DFT results

clean (111) surface of iridium, surface Ir atom (bonded to 9 Ir, and to Cl of the adsorbate; 0.1 Å above the adsorbate-free surface's top heavy atom; one of 2 alike) beside intact adsorbed AlCl3, surface coverage 0.98 nm⁻² / PBEsol ΔSCF on r²SCAN+rVV10 geometries (remark: its lab check passed, but had no case like this) / Ir 4f7/2 XPS peak position on a Fermi-referenced binding-energy scale calibrated with one measured line 60.59 eV / iridium 4f7/2 core-electron binding energy shift (ΔCEBE) from the same level in the substrate -0.21 eV
Cl_ad on free-standing ML 2H-WS2 / HSE06 (remark: not checked against measurements) / ΔH_f(q = 0) vs Cl2 gas 0.80 eV
subsurface O_i in CoSi2(111) (Si termination), 2 O adatoms per cell (4.0 nm⁻²), the most weakly bound one moved to its preferred site between 2.58 and 5.16 Å deep while the rest remain adsorbed / RPBE on rescaled rev-vdW-DF2 geometries (remark: the same calculation in rev-vdW-DF2 missed its lab check on pure metals; the thin clean slab is slightly more stable with its upper planes slid; a whole plane shifted sideways, so it may depend on the slab's size) / E − E(O on surface) 1.50 eV
half-monolayer (2×1) phase of O in triply coordinated sites on Mo(110), surface Mo atom (bonded to O and 10 Mo, and to C of the adsorbate; 1.1 Å below the adsorbate-free surface's top heavy atom; one of 2 alike) beside reacted HfCp2Me2 (split into C11H13Hf (on O) and CH3 (on Mo)), surface coverage 0.89 nm⁻² / PBEsol ΔSCF on r²SCAN+rVV10 geometries (remark: its lab check passed, but had no case like this; other products may be lower) / Mo 3d5/2 XPS peak position on a Fermi-referenced binding-energy scale calibrated with one measured line 228.09 eV / molybdenum 3d5/2 core-electron binding energy shift (ΔCEBE) from the same level in the substrate 0.19 eV
tetragonal (P4mm) KNbO3(001) sandwiched between short-circuited Ir(001) electrodes, 17 cation planes thick, ending in NbO2, fcc Ir strained to fit the film, abrupt single-domain model, planes counted from the interface that the polarization points away from / r²SCAN+rVV10 (remark: not checked against measurements) / DOS at the Fermi level in cation layer 7 0.0048 per eV per cation / DOS at the Fermi level in cation layer 8 0.00022 per eV per cation / DOS at the Fermi level in cation layer 9 0.024 per eV per cation / DOS at the Fermi level in cation layer 10 0.00093 per eV per cation / DOS at the Fermi level in cation layer 11 0.098 per eV per cation / DOS at the Fermi level in cation layer 12 0.0024 per eV per cation
gas-phase dissociative ionization e⁻ + NMe2Pr → CH3NCH2CH2CH3⁺ (rearranged) + CH3 + 2 e⁻, parent molecule: N,N-dimethylpropylamine / ωB97M-V//ωB97X-D3(BJ) / thermochemical threshold E_th(0 K) 8.34 eV
Sr3Ti2O7 (Ruddlesden-Popper), (001) film at -2% biaxial strain, space group Ccce / DD-PBE0 on r²SCAN+rVV10 geometries (remark: not checked against measurements) / calculated electronic band gap 3.78 eV
intermediate of the gas-phase ligand exchange Cu(iPr-amd) + Al(CH3)3 → Cu(CH3) + Al(iPr-amd)(CH3)2, singlet, with both the old and the new bonds; iPr-amd: N,N'-diisopropylacetamidinate / PW6B95-D3(BJ)//ωB97X-D3(BJ) (remark: not checked against measurements) / 298 K enthalpy referenced to the isolated reactants -228.1 kJ/mol
CHCHCCH2O* + O* -> CHCHCCHO* + OH* on Ru (10-15) / harmonic transition-state theory on optB88-vdW//rev-vdW-DF2 (remark: the same calculation in rev-vdW-DF2 missed its lab check on barriers) / lg(k_f/s⁻¹) at 200 °C, site-normalised, unit coverages -3.1 / lg(k_f/s⁻¹) at 300 °C, site-normalised, unit coverages -0.2 / lg(k_f/s⁻¹) at 400 °C, site-normalised, unit coverages 1.9 / 300 °C reverse rate constant per site at unit coverages, log10(k/s⁻¹) -0.7
methylated a-SiO2 (SiOCH model) with 2.8 Si-CH3 and 1.4 OH per nm², pyrrole adsorbed, cell footprint 1.45 nm² / ωB97M-V//r²SCAN+rVV10 (remark: not checked against measurements; one patch of a glass that a learned potential made; the slab may have a lower form) / molecular adsorption energy, E(surface + molecule) − E(surface) − E(molecule) -0.71 eV
hexagonal AlN (P6_3mc, #186), hexagonal wurtzite, hydrostatic pressure held at 4 GPa, stretched along [0001], other stresses kept at their hydrostatic values, stress and strain zeroed after pressurization / r²SCAN / [2-1-10] lateral strain at a longitudinal tensile strain of 1% -0.2 % / [2-1-10] lateral strain at a longitudinal tensile strain of 2.5% -0.5 % / [2-1-10] lateral strain at a longitudinal tensile strain of 5% -0.8 % / [2-1-10] lateral strain at a longitudinal tensile strain of 7.5% -1.1 % / [2-1-10] lateral strain at a longitudinal tensile strain of 10% -1.3 % / [2-1-10] lateral strain at a longitudinal tensile strain of 12.5% -1.5 %
phosphosilicate glass (PSG) with P:Si = 1:8 (Si32P4O74 model), reaction P-O + HCl → P-Cl + H-O of one molecule with one P-O bond, one typical scissile bond of 1.57 Å, first coordination shell of the attacked P: 4 O, of the leaving O: 1 P and 1 Si subtending 134° / transition-state theory on r²SCAN+rVV10 (remark: not checked against measurements; the glass is a bond-switching model; may be several orders of magnitude too high; rough, as the saddle's unstable mode wasn't resolved; no tunnelling or back reaction) / lg k at 25 °C (rate constant k in s⁻¹, reactant molecule already beside the bond) -32.8 / log10 of the reaction rate per bond in s⁻¹ at 25 °C, in equilibrium with the gas at 1 bar -33.2
La-doped layered hexagonal AlN (16.7% of cation sites, layers held flat), film constrained in plane to the (0001) net of the wurtzite phase, equibiaxial strain -1%, alloy modeled by one Al40La8N48 SQS / r²SCAN+rVV10 / mean Bader charge on Al atoms 2.48 e / mean Bader charge on La atoms 1.81 e / mean Bader charge on N atoms -2.37 e
a-Al2O3 with an OH site density of 7.2 sites/nm², tricarbonyl(cycloheptatriene)molybdenum adsorbed on a full inhibitor layer of butylphosphonic acid (bound by BuPO3H2 + OH* → PC4H10O3* + H2O; 5.4 per nm²), cell footprint 1.11 nm² / HSE06-D3(BJ)//r²SCAN+rVV10 (remark: not checked against measurements; one patch of a glass that a learned potential made; the reference layer relaxed to a lower form; the slab has a lower form) / molecular adsorption energy, E(surface + molecule) − E(surface) − E(molecule) -0.72 eV
Nb(OH)3⁻ formation by electron attachment to gas-phase NbO(OH)3 with loss of a neutral oxygen atom / ωB97M-V//ωB97X-D3(BJ) (remark: not checked against measurements) / thermochemical threshold E_th(0 K) 7.37 eV
CH3CCCCH2* → CH3CC* + CH2C* on Al/Rh-terminated RhAl(110) / harmonic transition-state theory on r²SCAN+rVV10//rev-vdW-DF2 (remark: the same calculation in rev-vdW-DF2 missed its lab check on barriers) / log₁₀ of the forward rate constant k_f (s⁻¹) at 200 °C -1.1 / log₁₀ of the forward rate constant k_f (s⁻¹) at 300 °C 1.5 / log₁₀ of the forward rate constant k_f (s⁻¹) at 400 °C 3.3 / 300 °C reverse rate constant per site at unit coverages, log10(k/s⁻¹) 3.7
near-surface C out-diffusion in Rh(100), 1.7 C atoms/nm², from the lowest-energy site at a depth of 2.15–4.3 Å to the lowest-energy site within 2.15 Å below the surface / r²SCAN+rVV10 on rescaled rev-vdW-DF2 geometries / overall energy barrier without zero-point correction 1.75 eV
isolated Bi⁰–Bi⁰ atom pair, lowest electronic state found, classical scattering by the repulsive part of the potential, Bi striking Bi at rest, by laboratory energy / scalar-relativistic r²SCAN (remark: not checked against measurements) / nuclear contribution to the stopping cross section at 200 eV 658 eV Å² / nuclear contribution to the stopping cross section at 600 eV 1320 eV Å² / nuclear contribution to the stopping cross section at 2000 eV 2620 eV Å² / nuclear contribution to the stopping cross section at 6000 eV 4480 eV Å²
gas-phase dissociation AlCl2(SMe) → AlCl(SMe) + Cl / PBE0-D3(BJ)//ωB97X-D3(BJ) (remark: not checked against measurements) / bond strength (BDE, 0 K) 4.87 eV
gaseous CoCl2(PH3), name: dichloro(phosphine)cobalt / ωB97M-V//ωB97X-D3(BJ) (remark: not checked against measurements) / IE_v 9.59 eV / electron affinity (vertical) 1.88 eV / electron affinity E(optimized neutral) − E(optimized anion) 2.12 eV / vertical detachment energy of the anion 2.45 eV
second transition state of F⁻ attack on the SiGe model cluster SiH(GeH3)(OH)-GeH3 in aqueous solution (Si–Ge cleavage pathway), 3 further explicit waters, etchant at 1 mol/L, associative path; at this point: Si-Ge breaks / B3LYP-D4/C-PCM / Si–Ge(leaving group) distance 3.047 Å / imaginary frequency magnitude 61 cm^-1
gas-phase dissociative ionization e⁻ + GeCl(OMe) → Ge(OMe)⁺ + Cl + 2 e⁻ / B2GP-PLYP-D3(BJ)//ωB97X-D3(BJ) (remark: not checked against measurements) / thermochemical threshold E_th(0 K) 10.68 eV
amorphous InGaZnO4 quenched at 270 K/ps, O atom (bonded to 1 In and 2 Ga; 2.91 Å from the defect) at interstitial H (charge +1; as a hydroxyl; nearest metals Ga at 2.5 Å, Zn at 2.5 Å, Ga at 2.7 Å, Ga at 3.4 Å and In at 3.4 Å) / r²SCAN (remark: not checked against measurements; a learned potential made the glass; without the cell's charged background, about 0.2 eV higher per unit of positive charge; with the core hole its sign may differ) / initial-state O 1s binding energy relative to the average for oxygen in the defect-free film 0.64 eV / O 1s binding energy shift without final-state effects, relative to the same atom in the absence of the defect 0.57 eV
dissociative attachment process e + SnCl4(OH2) → Cl⁻ + SnCl3(OH2) in the gas phase / ωB97M-V//ωB97X-D3(BJ) (remark: not checked against measurements) / thermochemical threshold E_th(0 K) -0.11 eV
gaseous RhH(PF3)4⁺, doublet, cation of: hydridotetrakis(trifluorophosphine)rhodium / ωB97X-D3(BJ) / Rh partial atomic charge (Hirshfeld) 0.11 e / H partial atomic charge (Hirshfeld) -0.04 e / least positive Hirshfeld charge on one trifluorophosphine ligand 0.21 e / most positive Hirshfeld charge on one trifluorophosphine ligand 0.24 e / Rh Hirshfeld spin population 0.64 / H Hirshfeld spin population 0.01
single Sn atom on suspended single-layer InSe with one V_Se in the top face, at the preferred binding site / r²SCAN+rVV10 / m_Hirshfeld(Sn) 0.00 Bohr magnetons / total magnetic moment 0 Bohr magnetons
H-covered Si(001)-2×1, with one P atom just under the site, reaction PH3(g) + H* → PH2* + H2(g) (exchange with a surface group; the two bonds swap partners) at a surface Si atom, 2.36 nm² cell / transition-state theory on r²SCAN+rVV10 (remark: not checked against measurements) / log10 of the reaction rate per free site in s⁻¹ from the gas at 1 Torr and 400 °C -9.3 / log10 of the reaction rate per free site in s⁻¹ from the gas at 1 Torr and 600 °C -6.2 / log10 of the reaction rate per free site in s⁻¹ from the gas at 1 Torr and 800 °C -4.3 / log10 of the reaction rate per free site in s⁻¹ from the gas at 1 Torr and 1000 °C -2.9
tetragonal SrNi2P2 (I4/mmm, #139), DFT-r2SCAN optimised crystal structure / r²SCAN + SOC + Boltzmann transport with a constant mean free path (remark: not checked against measurements) / three-axis-averaged transverse orbital Δρ/ρ(0) at Bℓ = 100 T nm (ℓ the mean free path) 0.92 % / three-axis-averaged transverse orbital Δρ/ρ(0) at Bℓ = 1000 T nm (ℓ the mean free path) 34 % / orbital LMR at B × MFP = 100 T nm (mean of three axes) 0.18 % / orbital LMR at B × MFP = 1000 T nm (mean of three axes) 7.4 %
non-crystalline In–Ga–Zn oxide with [In]:[Ga]:[Zn] = 4:1:1, O atom (bonded to 3 In and 1 Zn; 3.94 Å from the defect) at an O vacancy holding two H (charge 0; as two H on metals; the missing O was bonded to 4 In; nearest metals In at 2.2 Å, In at 2.2 Å, In at 2.2 Å, In at 2.3 Å and In at 3.7 Å) / HSE06 on r²SCAN geometries (remark: such values missed their lab check; a learned potential made the glass; includes a lasting rearrangement of the glass) / C_Q(¹⁷O) -2.64 MHz
gas-phase SnO2 fragmenting into SnO and atomic oxygen / ωB97M-V//ωB97X-D3(BJ) (remark: not checked against measurements) / bond strength (BDE, 0 K) 2.28 eV
Si dangling bond (backed by three N) near the interface of SiO2 on Si3N4 (model 2), z = 5.4 Å into amorphous Si3N4, with z = 0 at interface 1 / HISS (remark: one site in one model; a metastable level in HSE06; the same calculation in HSE06 missed its lab check) / thermodynamic charge-state transition energy (+1/0) measured from the valence band top of amorphous Si3N4 2.26 eV
wurtzite BeO (P6_3mc, #186), oxygen-site phosphorus (P_O), defects of charge -1 at 1×10²⁰ cm⁻³, no scattering by free electrons or holes, mean over crystal directions / r²SCAN + T-matrix and Boltzmann transport (remark: this method missed its lab check on dopants that give free carriers; the defect's scattering is probably a little low; the change in the bonds probably reaches beyond the atoms calculated) / lattice thermal conductivity reduction at 300 K 50 % / extra thermal resistivity at T = 300 K 2.9 m K/kW